Relaxed structures from a DFT study of interstitial O at the Ga core of the 30° Shockley partial in GaSb (F-43m)

They can include metastable forms and reference structures, such as a clean host or a free molecule. Learned potentials proposed many of the starting structures, and made any amorphous part.

The defect in the dipole's cell (Ga288OSb288, charge +2), relaxed in r2SCAN:
577
Lattice="23.1983 -21.2788 1.0439 21.9976 21.2788 -0.9209 0 0 17.3492" pbc="T T T"
Sb 13.513 10.184 -0.386
Ga 16.038 11.055 -0.25
Ga 31.075 11.064 -0.308
Sb 18.6 6.641 -0.198
Sb 26.127 6.626 -0.164
Ga 21.11 7.514 -0.164
Ga 28.622 7.506 -0.219
Sb 21.082 10.171 -0.18
Sb 28.589 10.158 -0.227
Ga 23.588 11.05 -0.175
Sb 16.066 13.721 -0.219
Ga 26.09 14.591 -0.169
Sb 23.704 3.088 -0.075
Ga 18.667 3.986 -0.124
Ga 26.199 3.972 -0.102
Sb 23.59 13.708 -0.138
Ga 18.587 14.598 -0.149
Sb 26.119 17.248 -0.089
Sb 18.655 17.26 -0.054
Ga 21.176 18.157 -0.033
Sb 21.336 -0.447 0.078
Ga 23.827 0.434 0.06
Ga 16.456 0.453 0.062
Sb 14.014 -0.479 0.152
Ga 14.034 -3.142 0.306
Ga 29.062 -3.099 0.266
Sb 31.693 -7.502 0.436
Sb 34.232 -3.884 0.43
Ga 11.608 -6.826 0.503
Ga 34.213 -6.57 0.536
Sb 11.625 -4.213 0.509
Sb 9.077 -7.582 0.641
Ga 6.607 -3.125 0.769
Ga 36.788 -3.072 0.902
Sb 6.651 -0.448 0.931
Ga 4.216 0.487 1.045
Sb 44.59 -0.454 1.188
Sb 37.043 -0.432 1.314
Ga 42.11 0.449 1.261
Sb 4.568 3.127 1.304
Ga 7.123 3.995 1.372
Sb 7.18 6.656 1.479
Ga 37.342 4.067 1.598
Sb 37.365 6.703 1.658
Ga 9.717 7.504 1.693
Sb 12.357 3.048 1.832
Sb 34.847 3.264 1.789
Ga 32.365 7.557 1.811
Sb 32.342 10.198 1.833
Ga 12.253 11.101 1.756
Sb 14.808 6.639 1.863
Sb 29.888 6.633 1.94
Sb 17.307 10.179 1.932
Ga 27.338 11.039 1.949
Sb 10.365 -0.672 2.005
Ga 14.863 3.979 1.95
Ga 29.949 3.977 2.002
Sb 22.369 6.629 2.013
Ga 17.325 7.519 1.955
Ga 24.871 7.506 2.004
Sb 24.839 10.161 1.99
Ga 19.822 11.055 1.984
Sb 19.837 13.716 2.023
Sb 27.329 13.691 1.98
Ga 22.347 14.599 2.039
Sb 32.455 -0.464 2.052
Sb 19.938 3.095 2.069
Sb 27.463 3.087 2.07
Ga 22.44 3.974 2.08
Sb 22.402 17.258 2.13
Ga 24.908 18.156 2.106
Sb 25.131 -0.451 2.221
Ga 20.091 0.445 2.245
Ga 27.627 0.433 2.184
Ga 34.792 0.67 2.183
Ga 22.765 -17.261 2.347
Sb 17.604 -0.447 2.291
Ga 12.732 0.441 2.265
Sb 20.262 -18.163 2.384
Sb 22.836 -14.606 2.434
Ga 25.347 -13.721 2.443
Ga 22.833 -6.638 2.444
Sb 22.769 -3.982 2.373
Ga 17.752 -3.101 2.398
Ga 25.274 -3.104 2.379
Ga 17.858 -13.7 2.495
Sb 17.857 -11.052 2.525
Sb 25.37 -11.062 2.476
Ga 20.356 -10.171 2.477
Ga 27.886 -10.185 2.522
Sb 20.33 -7.517 2.459
Sb 27.876 -7.526 2.496
Ga 15.313 -6.661 2.539
Sb 15.27 -4.006 2.484
Sb 30.349 -3.985 2.478
Ga 32.862 -3.059 2.521
Ga 30.392 -6.644 2.578
Ga 10.335 -3.261 2.614
Sb 32.94 -11.095 2.687
Ga 12.85 -10.223 2.665
Sb 12.834 -7.58 2.695
Sb 35.471 -7.496 2.747
Ga 7.823 -6.711 2.824
Sb 7.839 -4.068 2.883
Ga 38.003 -6.654 2.982
Ga 8.111 0.459 2.991
Sb 38.058 -3.989 3.075
Ga 40.6 -3.114 3.161
Sb 3.054 -0.455 3.216
Ga 0.583 0.461 3.284
Sb 40.833 -0.453 3.403
Ga 38.342 0.417 3.531
Sb 8.431 3.073 3.527
Sb 38.523 3.099 3.738
O 34.853 0.259 3.931
Ga 10.998 3.889 3.923
Sb 10.993 6.579 3.894
Ga 36.117 7.549 3.852
Ga 33.628 4.119 3.985
Sb 33.602 6.74 3.983
Ga 13.512 7.504 4.005
Sb 13.514 10.183 3.951
Ga 31.091 11.057 4.021
Sb 18.594 6.633 4.14
Ga 28.633 7.515 4.113
Sb 28.596 10.168 4.106
Ga 16.035 11.061 4.087
Sb 16.056 13.73 4.121
Sb 16.147 3.093 4.162
Sb 31.204 3.083 4.163
Ga 18.661 3.976 4.216
Ga 26.204 3.971 4.232
Sb 26.137 6.627 4.17
Ga 21.105 7.511 4.173
Sb 21.083 10.17 4.155
Ga 23.589 11.051 4.16
Sb 23.601 13.711 4.195
Ga 18.578 14.601 4.191
Ga 26.105 14.597 4.165
Sb 26.157 17.258 4.243
Ga 31.348 0.411 4.299
Sb 23.711 3.089 4.258
Sb 18.637 17.263 4.288
Ga 21.155 18.157 4.308
Sb 21.387 -0.448 4.399
Sb 28.852 -0.448 4.396
Ga 16.289 0.448 4.43
Ga 23.873 0.437 4.377
Sb 24.001 -18.155 4.51
Ga 26.523 -17.254 4.523
Ga 21.508 -3.102 4.532
Sb 13.789 -0.474 4.545
Ga 19.015 -17.271 4.568
Sb 26.598 -14.598 4.616
Ga 21.584 -13.721 4.61
Sb 21.601 -11.062 4.644
Ga 24.108 -10.18 4.641
Sb 24.09 -7.522 4.622
Ga 19.075 -6.644 4.63
Ga 26.602 -6.647 4.65
Sb 19.016 -3.99 4.564
Sb 26.546 -3.989 4.57
Ga 14.008 -3.124 4.646
Ga 29.056 -3.098 4.611
Sb 19.084 -14.612 4.651
Ga 29.122 -13.719 4.681
Sb 29.158 -11.055 4.705
Ga 16.605 -10.184 4.705
Sb 16.581 -7.533 4.693
Sb 14.119 -11.093 4.799
Ga 31.684 -10.175 4.828
Sb 31.697 -7.497 4.774
Ga 11.546 -6.651 4.847
Sb 34.233 -3.855 4.777
Ga 34.215 -6.547 4.875
Sb 11.521 -3.98 4.86
Sb 9.07 -7.573 4.975
Ga 6.669 -3.139 5.099
Sb 6.918 -0.473 5.207
Ga 36.805 -3.077 5.251
Ga 4.42 0.459 5.334
Sb 44.508 -0.453 5.544
Ga 42.026 0.452 5.625
Sb 4.596 3.116 5.629
Ga 34.89 0.668 5.679
Ga 7.138 3.987 5.69
Sb 37.233 -0.479 5.772
Sb 7.192 6.651 5.804
Ga 37.357 4.067 5.938
Sb 37.372 6.703 6.008
Ga 9.723 7.504 6.023
Sb 34.869 3.256 6.133
Ga 12.253 11.102 6.091
Sb 12.319 3.029 6.188
Sb 14.795 6.623 6.204
Ga 32.358 7.566 6.178
Sb 32.34 10.204 6.181
Ga 14.844 3.956 6.294
Ga 29.94 3.981 6.317
Sb 22.373 6.628 6.347
Sb 29.881 6.636 6.277
Ga 17.316 7.508 6.291
Ga 24.874 7.505 6.336
Sb 17.305 10.171 6.264
Sb 24.838 10.159 6.324
Ga 19.821 11.05 6.318
Ga 27.337 11.034 6.286
Sb 27.324 13.685 6.323
Sb 19.944 3.095 6.402
Sb 27.455 3.088 6.41
Ga 22.445 3.974 6.415
Sb 19.841 13.711 6.352
Ga 22.351 14.598 6.369
Ga 24.918 18.162 6.427
Sb 32.63 -0.42 6.525
Ga 20.119 0.444 6.541
Ga 27.582 0.433 6.544
Sb 22.411 17.258 6.453
Sb 17.639 -0.452 6.561
Sb 25.099 -0.455 6.575
Sb 20.246 -18.162 6.727
Ga 22.754 -17.26 6.686
Sb 22.765 -3.985 6.716
Ga 17.754 -3.106 6.721
Ga 25.268 -3.107 6.718
Sb 22.829 -14.604 6.774
Ga 17.862 -13.699 6.835
Ga 25.34 -13.714 6.782
Sb 25.369 -11.057 6.814
Ga 20.356 -10.171 6.818
Sb 20.327 -7.518 6.804
Sb 27.88 -7.52 6.834
Ga 22.829 -6.64 6.785
Sb 15.273 -4.01 6.803
Sb 30.36 -3.974 6.817
Ga 12.567 0.425 6.763
Sb 17.858 -11.05 6.867
Ga 27.886 -10.18 6.862
Ga 15.319 -6.664 6.863
Ga 30.398 -6.635 6.915
Ga 32.875 -3.05 6.885
Sb 32.942 -11.096 7.023
Ga 12.849 -10.225 6.964
Sb 12.837 -7.584 6.958
Sb 35.469 -7.496 7.082
Ga 10.306 -3.256 7.137
Ga 7.818 -6.722 7.167
Ga 38 -6.655 7.334
Sb 7.817 -4.082 7.256
Sb 38.047 -3.99 7.44
Ga 40.59 -3.12 7.514
Sb 3.107 -0.446 7.474
Ga 7.941 0.486 7.494
Ga 0.63 0.463 7.558
Sb 10.29 -0.664 7.749
Sb 40.818 -0.46 7.813
Sb 8.394 3.097 7.883
Ga 38.348 0.474 7.992
Sb 38.528 3.137 8.104
Sb 10.983 6.585 8.235
Ga 36.108 7.57 8.192
Ga 10.977 3.9 8.272
Ga 33.623 4.046 8.337
Sb 33.615 6.692 8.325
Ga 13.507 7.505 8.343
Sb 13.514 10.183 8.286
Sb 28.589 10.158 8.444
Ga 16.04 11.05 8.423
Ga 31.074 11.064 8.357
Sb 16.166 3.09 8.496
Sb 31.167 3.12 8.504
Ga 18.668 3.986 8.548
Sb 18.601 6.64 8.474
Sb 26.127 6.626 8.509
Ga 21.11 7.514 8.507
Ga 28.623 7.506 8.453
Sb 21.083 10.171 8.491
Ga 23.589 11.049 8.496
Sb 16.07 13.716 8.454
Sb 23.591 13.708 8.533
Ga 18.592 14.593 8.524
Ga 26.091 14.592 8.502
Ga 31.325 0.473 8.629
Sb 23.705 3.087 8.598
Ga 26.199 3.972 8.572
Sb 26.12 17.248 8.582
Sb 18.664 17.253 8.617
Ga 21.184 18.154 8.64
Sb 28.856 -0.453 8.719
Sb 21.338 -0.447 8.747
Ga 23.829 0.434 8.725
Ga 16.456 0.452 8.734
Sb 24.011 -18.155 8.837
Ga 26.532 -17.258 8.846
Sb 14.014 -0.479 8.825
Ga 19.027 -17.259 8.918
Sb 26.602 -14.602 8.943
Sb 19.001 -3.984 8.903
Sb 26.546 -3.987 8.907
Ga 21.495 -3.1 8.87
Ga 29.057 -3.102 8.949
Sb 19.087 -14.604 8.994
Ga 21.587 -13.717 8.952
Ga 29.129 -13.731 9.011
Sb 21.606 -11.06 8.982
Sb 29.158 -11.065 9.04
Ga 16.594 -10.182 9.044
Ga 24.111 -10.178 8.98
Sb 16.566 -7.529 9.034
Sb 24.094 -7.521 8.96
Ga 19.062 -6.64 8.97
Ga 26.605 -6.644 8.987
Ga 14.034 -3.142 8.98
Sb 14.096 -11.06 9.138
Sb 31.69 -7.505 9.113
Sb 34.227 -3.888 9.126
Ga 31.681 -10.182 9.165
Ga 11.608 -6.826 9.175
Ga 34.209 -6.573 9.217
Sb 11.625 -4.212 9.182
Sb 9.077 -7.582 9.31
Ga 6.608 -3.125 9.441
Ga 36.774 -3.04 9.601
Sb 6.654 -0.448 9.601
Ga 4.22 0.487 9.714
Sb 44.619 -0.459 9.86
Ga 42.151 0.451 9.939
Sb 4.569 3.127 9.976
Ga 7.124 3.994 10.046
Sb 36.939 -0.394 10.087
Sb 7.181 6.655 10.154
Ga 37.322 4.06 10.302
Sb 37.358 6.697 10.342
Ga 9.717 7.502 10.368
Ga 12.255 11.094 10.43
Sb 12.358 3.048 10.506
Sb 34.836 3.225 10.513
Sb 14.808 6.638 10.536
Ga 32.35 7.583 10.488
Sb 32.336 10.217 10.507
Ga 14.864 3.978 10.624
Sb 29.88 6.643 10.618
Ga 17.326 7.515 10.628
Sb 17.31 10.175 10.604
Ga 27.337 11.041 10.62
Sb 10.365 -0.672 10.677
Sb 19.936 3.095 10.741
Sb 27.455 3.091 10.748
Ga 29.939 3.988 10.691
Sb 22.368 6.63 10.686
Ga 24.87 7.508 10.676
Sb 24.838 10.163 10.662
Ga 19.824 11.051 10.658
Sb 19.842 13.711 10.696
Sb 27.328 13.693 10.653
Ga 22.351 14.596 10.712
Sb 32.514 -0.439 10.827
Ga 22.438 3.975 10.752
Sb 22.408 17.255 10.804
Ga 24.913 18.154 10.779
Sb 25.106 -0.454 10.898
Ga 12.733 0.441 10.938
Ga 20.09 0.445 10.914
Ga 27.59 0.438 10.867
Ga 22.774 -17.259 11.022
Sb 22.765 -3.985 11.049
Sb 17.603 -0.446 10.963
Sb 20.274 -18.162 11.062
Sb 22.839 -14.604 11.11
Ga 25.35 -13.719 11.118
Sb 20.328 -7.52 11.135
Ga 22.829 -6.64 11.119
Ga 17.752 -3.1 11.072
Ga 25.267 -3.106 11.055
Ga 17.852 -13.704 11.175
Sb 17.855 -11.054 11.201
Sb 25.371 -11.062 11.151
Ga 20.353 -10.173 11.152
Ga 27.886 -10.184 11.197
Sb 27.876 -7.525 11.172
Ga 15.313 -6.659 11.213
Sb 15.27 -4.004 11.158
Sb 30.348 -3.981 11.159
Ga 32.857 -3.057 11.216
Ga 12.848 -10.216 11.34
Ga 30.392 -6.641 11.255
Ga 10.335 -3.261 11.287
Ga 34.808 0.71 11.344
Sb 32.941 -11.097 11.362
Sb 12.833 -7.575 11.369
Sb 35.477 -7.505 11.418
Ga 7.823 -6.711 11.495
Sb 7.839 -4.067 11.556
Ga 38.009 -6.659 11.653
Sb 38.069 -3.995 11.742
Ga 8.11 0.457 11.666
Ga 40.615 -3.127 11.833
Sb 3.068 -0.457 11.889
Ga 0.603 0.462 11.958
Sb 40.894 -0.472 12.073
Ga 38.423 0.394 12.182
Sb 8.431 3.072 12.202
Sb 38.545 3.085 12.412
Ga 36.111 7.563 12.527
Ga 10.997 3.887 12.598
Sb 10.993 6.577 12.569
Sb 13.516 10.179 12.625
Ga 33.625 4.175 12.668
Sb 33.588 6.782 12.659
Ga 13.513 7.5 12.68
Ga 31.086 11.069 12.697
Sb 16.147 3.094 12.837
Sb 31.206 3.093 12.838
Sb 18.594 6.633 12.815
Sb 26.132 6.633 12.844
Ga 21.105 7.511 12.848
Ga 28.624 7.527 12.787
Sb 21.083 10.17 12.831
Sb 28.592 10.177 12.782
Ga 16.038 11.055 12.76
Ga 23.59 11.051 12.836
Sb 16.062 13.721 12.79
Ga 26.106 14.597 12.841
Sb 23.703 3.092 12.933
Ga 18.661 3.976 12.891
Ga 26.194 3.978 12.907
Sb 23.602 13.711 12.872
Ga 18.584 14.593 12.865
Sb 26.158 17.258 12.92
Ga 31.273 0.412 12.996
Sb 18.646 17.253 12.962
Ga 21.163 18.152 12.982
Sb 28.8 -0.454 13.073
Sb 21.373 -0.448 13.074
Ga 16.29 0.449 13.104
Ga 23.853 0.44 13.051
Sb 24.008 -18.155 13.185
Ga 19.025 -17.266 13.243
Ga 26.528 -17.253 13.198
Sb 19.014 -3.989 13.239
Sb 26.54 -3.992 13.246
Ga 21.505 -3.101 13.207
Sb 13.789 -0.473 13.219
Sb 19.088 -14.609 13.325
Sb 26.6 -14.598 13.291
Ga 21.588 -13.719 13.285
Sb 21.602 -11.061 13.318
Ga 24.108 -10.179 13.316
Sb 24.089 -7.523 13.297
Ga 19.075 -6.643 13.305
Ga 26.6 -6.648 13.325
Ga 14.008 -3.122 13.321
Ga 29.047 -3.099 13.29
Ga 29.124 -13.719 13.356
Sb 29.158 -11.056 13.38
Ga 16.605 -10.179 13.379
Sb 16.581 -7.529 13.367
Sb 31.698 -7.5 13.447
Sb 34.247 -3.881 13.447
Sb 14.119 -11.083 13.474
Ga 31.684 -10.177 13.503
Ga 11.546 -6.647 13.522
Ga 34.219 -6.568 13.547
Sb 11.521 -3.977 13.535
Sb 9.068 -7.565 13.651
Ga 6.67 -3.141 13.774
Ga 36.819 -3.085 13.913
Sb 6.918 -0.475 13.884
Ga 34.895 0.703 13.862
Ga 4.421 0.458 14.014
Sb 44.535 -0.458 14.215
Ga 42.065 0.454 14.291
Sb 4.597 3.116 14.306
Sb 37.187 -0.466 14.356
Ga 7.139 3.986 14.366
Sb 7.192 6.65 14.479
Ga 37.348 4.065 14.59
Sb 37.367 6.701 14.672
Ga 9.724 7.502 14.698
Sb 34.877 3.204 14.754
Ga 12.255 11.097 14.765
Sb 12.319 3.029 14.863
Sb 14.795 6.622 14.881
Sb 29.873 6.648 14.949
Ga 32.345 7.589 14.853
Sb 17.304 10.171 14.941
Sb 32.335 10.222 14.858
Ga 14.844 3.955 14.97
Ga 29.931 3.994 14.978
Sb 22.371 6.63 15.024
Ga 17.316 7.508 14.967
Ga 24.872 7.506 15.013
Sb 24.837 10.161 15.002
Ga 19.821 11.049 14.995
Ga 27.336 11.036 14.964
Sb 19.841 13.71 15.032
Sb 27.323 13.687 15.001
Ga 22.351 14.597 15.046
Sb 32.738 -0.379 15.092
Sb 19.942 3.096 15.079
Sb 27.447 3.093 15.08
Ga 22.442 3.975 15.092
Sb 22.41 17.257 15.132
Ga 24.917 18.161 15.104
Sb 17.637 -0.451 15.238
Sb 25.07 -0.457 15.249
Ga 20.115 0.446 15.22
Ga 27.541 0.439 15.212
Sb 20.259 -18.161 15.397
Ga 22.763 -17.257 15.361
Sb 22.834 -14.602 15.448
Sb 22.761 -3.986 15.391
Ga 17.754 -3.104 15.397
Ga 25.263 -3.108 15.393
Ga 12.567 0.425 15.439
Ga 17.859 -13.7 15.505
Ga 25.344 -13.711 15.457
Sb 17.857 -11.051 15.54
Sb 25.373 -11.053 15.488
Ga 20.355 -10.172 15.492
Ga 27.89 -10.174 15.536
Sb 20.326 -7.519 15.478
Sb 27.888 -7.513 15.507
Ga 15.319 -6.662 15.538
Ga 22.828 -6.641 15.46
Sb 15.273 -4.008 15.478
Sb 30.375 -3.957 15.486
Ga 32.891 -3.016 15.53
Ga 12.848 -10.219 15.639
Sb 12.837 -7.579 15.634
Ga 30.408 -6.623 15.587
Sb 32.943 -11.097 15.697
Sb 35.473 -7.503 15.756
Ga 7.817 -6.721 15.847
Ga 10.306 -3.256 15.814
Sb 7.816 -4.082 15.934
Ga 38.005 -6.664 15.997
Sb 38.059 -4.003 16.095
Ga 40.597 -3.122 16.18
Sb 3.105 -0.447 16.155
Ga 0.628 0.462 16.242
Ga 7.94 0.484 16.172
Sb 10.29 -0.664 16.426
Sb 40.824 -0.459 16.447
Ga 38.356 0.471 16.563
Sb 8.394 3.095 16.559
Sb 38.529 3.133 16.746
Ga 10.976 3.9 16.948
Sb 10.983 6.586 16.911
Ga 36.109 7.57 16.856
Ga 33.629 4.038 16.954
Sb 33.617 6.686 16.974
Ga 13.506 7.506 17.019
Ga 31.331 0.474 17.19
Sb 16.165 3.091 17.173
Sb 31.169 3.121 17.151
Sb 28.856 -0.451 17.349
Sb 24.011 -18.156 17.514
Ga 26.532 -17.258 17.523
Ga 21.495 -3.1 17.546
Ga 19.027 -17.261 17.583
Sb 26.603 -14.601 17.619
Ga 21.587 -13.717 17.624
Sb 24.096 -7.52 17.633
Ga 19.062 -6.64 17.644
Sb 19.001 -3.984 17.579
Sb 26.549 -3.985 17.579
Sb 19.087 -14.604 17.662
Ga 29.129 -13.73 17.686
Sb 21.607 -11.06 17.656
Sb 29.159 -11.063 17.714
Ga 16.595 -10.182 17.717
Ga 24.113 -10.177 17.654
Sb 16.566 -7.529 17.708
Ga 26.608 -6.643 17.659
Sb 14.096 -11.061 17.81
Ga 31.683 -10.18 17.838
